Simulation summary

LiZrIrSn [F$\bar{4}$3m] by r2SCAN shifted to the HSE06 gap -> RI (long-wavelength limit) 3.81, high-frequency dielectric constant 14.5, refractive index at 589 nm 4.48, photon energy at which the direct absorption coefficient reaches 1 μm⁻¹ 2.63 eV, computed absorption onset relative to the band gap 0.45 eV, photon energy at which the direct absorption coefficient reaches 10 μm⁻¹ 2.71 eV
RaCl2 [Fm-3m] by r2SCAN+rVV10 shifted to the HSE06 gap -> RI (long-wavelength limit) 1.69, high-frequency dielectric constant 2.86, refractive index at 589 nm 1.71, Abbe number 49, photon energy at which the direct absorption coefficient reaches 1 μm⁻¹ 6.59 eV, computed absorption onset relative to the band gap 0.07 eV
TlCeCuS3 [Cmcm] by r2SCAN shifted to the HSE06 gap -> RI (long-wavelength limit) 2.79, high-frequency dielectric constant 7.78, refractive index at 589 nm 3.45, long-wavelength birefringence 0.339, birefringence at 589 nm 0.762, photon energy at which the direct absorption coefficient reaches 1 μm⁻¹ 1.68 eV
Sn4GeS6 [Cc] by r2SCAN+rVV10 shifted to the HSE06 gap -> RI (long-wavelength limit) 2.84, high-frequency dielectric constant 8.08, refractive index at 589 nm 3.36, long-wavelength birefringence 0.246, birefringence at 589 nm 0.567, photon energy at which the direct absorption coefficient reaches 1 μm⁻¹ 1.91 eV
CsZnCrCl$_6$ [P312] by r2SCAN+U+rVV10 shifted to the HSE06 gap -> RI (long-wavelength limit) 1.74, high-frequency dielectric constant 3.02, refractive index at 589 nm 1.77, long-wavelength birefringence 0.016, birefringence at 589 nm 0.020, Abbe number 29
C21H14N2OS [P-1] by r2SCAN+rVV10 shifted to the HSE06 gap -> RI (long-wavelength limit) 1.87, high-frequency dielectric constant 3.50, refractive index at 589 nm 1.94, long-wavelength birefringence 0.216, birefringence at 589 nm 0.250, Abbe number 16
Li3(N2H4)(BH4)3 [P21] by r2SCAN shifted to the HSE06 gap -> RI (long-wavelength limit) 1.55, high-frequency dielectric constant 2.39, refractive index at 589 nm 1.56, long-wavelength birefringence 0.018, birefringence at 589 nm 0.019, Abbe number 54
K$_2$CaNb$_2$O$_7$ [I4/mmm] by r2SCAN shifted to the HSE06 gap -> RI (long-wavelength limit) 2.01, high-frequency dielectric constant 4.06, refractive index at 589 nm 2.07, long-wavelength birefringence 0.063, birefringence at 589 nm 0.061, Abbe number 25
TlHgIrCl$_6$ [P312] by r2SCAN+rVV10 shifted to the HSE06 gap -> RI (long-wavelength limit) 2.04, high-frequency dielectric constant 4.16, refractive index at 589 nm 2.13, long-wavelength birefringence 0.069, birefringence at 589 nm 0.091, Abbe number 14
PbSn2GeBr8 [P2/m] by r2SCAN+rVV10 shifted to the HSE06 gap -> RI (long-wavelength limit) 2.39, high-frequency dielectric constant 5.71, refractive index at 589 nm 2.63, long-wavelength birefringence 0.069, birefringence at 589 nm 0.175, photon energy at which the direct absorption coefficient reaches 1 μm⁻¹ 2.54 eV
MnCmO$_4$ [I4$_1$/amd] by r2SCAN+U shifted to the HSE06 gap -> RI (long-wavelength limit) 2.25, high-frequency dielectric constant 5.05, refractive index at 589 nm 2.38, long-wavelength birefringence 0.135, birefringence at 589 nm 0.148, Abbe number 9.9
Tl$_2$CdGeO$_4$ [Pmn2$_1$] by r2SCAN+rVV10 shifted to the HSE06 gap -> RI (long-wavelength limit) 2.20, high-frequency dielectric constant 4.85, refractive index at 589 nm 2.37, long-wavelength birefringence 0.170, birefringence at 589 nm 0.299, photon energy at which the direct absorption coefficient reaches 1 μm⁻¹ 2.83 eV
C$_6$H$_{12}$MnO$_{14}$P$_2$ [P$\bar{1}$] by r2SCAN+U+rVV10 shifted to the HSE06 gap -> RI (long-wavelength limit) 1.63, high-frequency dielectric constant 2.66, refractive index at 589 nm 1.65, long-wavelength birefringence 0.235, birefringence at 589 nm 0.262, Abbe number 40
Ag$_2$MgSnS$_4$ [P$\bar{4}$2m] by r2SCAN shifted to the HSE06 gap -> RI (long-wavelength limit) 2.38, high-frequency dielectric constant 5.69, refractive index at 589 nm 2.59, long-wavelength birefringence 0.099, birefringence at 589 nm 0.299, photon energy at which the direct absorption coefficient reaches 1 μm⁻¹ 1.62 eV
PaOBr [C2/m] by r2SCAN+rVV10 shifted to the HSE06 gap -> RI (long-wavelength limit) 3.49, high-frequency dielectric constant 12.2, refractive index at 589 nm 2.76, long-wavelength birefringence 0.640, birefringence at 589 nm 2.319, photon energy at which the direct absorption coefficient reaches 1 μm⁻¹ 1.06 eV
CsKGeSeS$_2$ [C2/m] by r2SCAN+rVV10 shifted to the HSE06 gap -> RI (long-wavelength limit) 2.00, high-frequency dielectric constant 4.02, refractive index at 589 nm 2.08, long-wavelength birefringence 0.157, birefringence at 589 nm 0.189, Abbe number 18